Calculated properties

Ti(V) (13-fold site) in a sheet of V3S2 (16.7% Ti doping) was studied in PBEsol (remark: doubtful), where its vacuum work function equals 4.29 eV. Within r2SCAN, TaWMo2 [Immm] is found to have an enthalpy of formation of -0.11 eV atom⁻¹. Sr3Au6Zn3AlGa2 [F222] was studied in PBEsol, where its calculated E_gap equals 0.00 eV. Within MACE-MPA-0 (machine-learned potential), Ti3Ni2Si4 [C2/m] is found to have a cell volume per atom of 13.6 Å³ per atom. Within r2SCAN, Ag2CdSnS4 [Pm] is found to have an a-axis lattice constant of 6.783 angstrom, a b of 4.024 angstrom and a unit cell dimension c of 7.276 angstrom. Na(Hf) in OII-HfO2 (on 1 of 8 sublattice sites) was studied in mBEEF, where its net spin magnetization integrated over the cell equals 3 μ_B and its largest single-site spin moment (m_max) equals 0.636 μ_B. Pd(Pt) in CoPt3Se8 [R-3m] (16.7% Pd doping) was studied in PBEsol+DMFT, where its largest paramagnetic-state d-shell local moment at long times equals 0.112 μ_B and its largest instantaneous d-electron local moment equals 1.329 μ_B. Hg(Ga) (4-fold site) in Ca2AgGa3Al4 [C222] (on 1 of 9 sublattice sites) was studied in r2SCAN, where its a-axis lattice constant equals 6.026 angstrom, its b equals 6.004 angstrom, its unit cell dimension c equals 11.15 angstrom, its average distance from the impurity site to the 4 nearest atoms equals 2.645 angstrom and its relative change in volume per atom equals 1.039 %. Within r2SCAN, Hf(Ti) in MnTiVSe4 [P1] (on 1 of 4 sublattice sites) is found to have an energy of substitution of -0.51 eV. PdGaO2(11-20) surface [R-3m] (film thickness 5.9 Å) was studied in vdW-DF3-opt2, where its electron affinity χ equals 5.11 eV. TiTaSb [I4/mmm] was studied in PBEsol, where its D(E) averaged from about 0.4 eV below to about 0.4 eV above E_F equals 0.647 states/eV per atom. Within rMS-RPBEl, Sc substituting for Y in YRhSb [F-43m] (1 in 8) (remark: doubtful: it includes the strain energy of another functional's geometry) is found to have an energy of substitution of 0.04 eV. V(Al) (q = 0) in Hf2PtAl2 [P4/mbm] (supercell of 40 atoms) was studied in MVS, where its D(E) averaged from about 0.4 eV below to about 0.4 eV above E_F equals 0.411 states/eV per atom. Within r2SCAN, RuPt12Pd3 [P4/mmm] is found to have a D(E) averaged from about 0.4 eV below to about 0.4 eV above E_F of 1.428 states/eV per atom. Within PBEsol, CoNi4(110) surface [I4/m] (film thickness 7.8 Å) is found to have a calculated E_gap of 0.00 eV. NbNi4Al5 [P4/mmm] was studied in HISS+SOC, where its D(E) averaged from about 0.2 eV below to about 0.2 eV above E_F equals 0.257 states/eV per atom. CsRb2Ag3Bi2 [R-3m] was studied in PBEsol, where its cell volume per atom equals 34.4 Å³ per atom. BaYAuTe3 [Cmcm] was studied in PET-OMat-S (machine-learned potential), where its enthalpy of formation equals -1.25 eV atom⁻¹. Within LDA, the (10-10) surface of Sr2MgS3 [P-3m1] (3.5 Å film) is found to have a valence band maximum below the vacuum level of 3.48 eV. Nb(Te) in Ag2TeSe4 [Pbam] (on 1 of 4 sublattice sites) was studied in r2SCAN, where its a-axis lattice constant equals 6.117 angstrom, its b equals 14.37 angstrom, its unit cell dimension c equals 3.903 angstrom, its average distance from the impurity site to the 6 nearest atoms equals 2.594 angstrom and its relative change in volume per atom equals -2.434 %. Within HISS+SOC, CuInTe2 [Pmn21] is found to have an electron band mass of 0.08 m_0. As measured, CuInTe2 (I-42d) has an electron mass of 0.16 m_e (single crystal, density-of-states, from transport analysis, carrier concentration and mobility). ZnSnO3 [Pnc2] was studied in MACE-MPA-0+D3(BJ) (machine-learned potential), where its B_0 equals 170 GPa. V(Bi) (q = 0) in Mg2BiO4 [I4_1/amd] (supercell of 28 atoms) was studied in HSE06 (remark: doubtful: the run may have ended in a false, metastable or unconverged electronic or spin state), where its D(E) averaged from about 0.4 eV below to about 0.4 eV above E_F equals 0.264 states/eV per atom. Mg2Ir3Zn3 [Amm2] was studied in PBEsol, where its lowest zone-center optical phonon frequency (negative if imaginary) equals 73.83 cm^-1.